1. Tl4BaV2O8 (I41/a): DFT-r2SCAN ΔHf -2.1 eV per atom
2. TiPN3 (Amm2), no spin: DFT-r2SCAN mean atomic volume 13 Å³/atom
3. Ga2GeOs (P42/mnm): DFT-r2SCAN net magnetic moment μ 0.0 μB per atom
4. Cr3Mn2Si9Zn (C2): DD-r2SCANH with spin-orbit coupling theoretical energy band gap 0.6 eV
5. BiCaTbTe (P4/mmm): DFT-PBEsol calculated density 7.26 g/cm³, density of states at the Fermi level 0.06 per eV per atom
6. sodium trifluoroberyllate (NaBeF3) (P212121): r2SCAN+rVV10 total (electronic + ionic) dielectric constant 6
7. spinel Cr2Se4Zn: r2SCAN+rVV10 calculated density 5.58 g/cm³, energy above the lowest-energy combination of other phases -31 meV per atom, atomization energy per atom 3.72 eV per atom [measured: density = 5.55 g/cm³ (spinel, X-ray)]
8. AgGe3SbTe5 (R3m): r2SCAN+rVV10 calculated density 6.63 g/cm³, energy above the lowest-energy combination of other phases 33 meV per atom, atomization energy per atom 3.12 eV per atom